Q: What does PBEsol give for Rh2PdAl (I4/mmm)?
A: The (ρλ)_avg over directions is 8.763 10⁻¹⁶ Ω m², the basal-plane ρλ is 7.530 10⁻¹⁶ Ω m², the bulk resistivity × MFP, c direction is 13.03 10⁻¹⁶ Ω m², the ν_H is 0.343, the polycrystalline longitudinal sound velocity is 5.680 km s⁻¹ and the transverse wave speed c_T in a polycrystalline solid is 2.780 km s⁻¹.

Task: estimate the MS-B86bl result for ScAlPAs (R3m, rhombohedral) (+0.5% biaxial strain in the (11-20) plane).
Answer: computed band gap 1.19 eV

Task: estimate the HSE06 result for LuScNb2O8 (I-4m2, tetragonal).
Answer: lowest optical phonon frequency at Γ (imaginary shown as negative) -29.93 cm^-1

Q: What does HSE06 give for CdMg2S2Se (R3m)?
A: The volume per atom is 24.7 Å³ per atom.

Task: estimate the r2SCAN result for Ca3Zn2Ga (P4/mmm, tetragonal) (-1% biaxial strain in the (100) plane).
Answer: c 10.99 Å, volumetric mass density 3.687 g cm⁻³, mean NN distance 3.143 Å, shortest Ga nearest-neighbour distance 3.153 Å, distance from Ga to its farthest first-shell neighbor 3.153 Å and strain along the (100) plane normal 0.907 %

Q: What does PBEsol give for Ba2SrMgS4 (Cmmm)?
A: The incompressibility is 47 GPa.

Q: What does HSE06 give for ordered Ga0.5Al0.5BP2 (Amm2, orthorhombic)?
A: The volume per atom is 15.7 Å³ per atom.

Task: estimate the PBEsol result for SrBe2PAs (I4mm, tetragonal).
Answer: incompressibility 71 GPa

Q: What does PBEsol give for L10 VIr (remark: without LO-TO splitting)?
A: The ω_max(Γ) is 247 cm^-1.

Task: estimate the HSE03 result for Ni8Sn (I4/mmm) (remark: doubtful: it relaxed to a cell whose proportions differ from the given one's by over 8%).
Answer: volume per atom 12.1 Å³ per atom

Q: What does PBEsol give for Ti6NbMo2Ni3 (Cmmm, orthorhombic) (remark: doubtful: it relaxed to a cell whose proportions differ from the given one's by over 8%)?
A: The computed band gap is 0.00 eV.

Q: What does r2SCAN give for Ni2Ga2Al (P-3m1, trigonal) (-0.5% biaxial strain in the (0001) plane)?
A: The electronic density of states near the Fermi level (within about 0.2 eV) is 0.241 states/eV per atom, the strain energy is 0.675 meV/atom and the average in-plane stress (tensile positive) is -1.654 GPa.